Computed values

* gaseous MoCl(NCMe)2⁺, quintet, cation of: bis(acetonitrile)chloromolybdenum: ωB97X-D3(BJ) Hirshfeld spin population on each acetonitrile ligand 0.17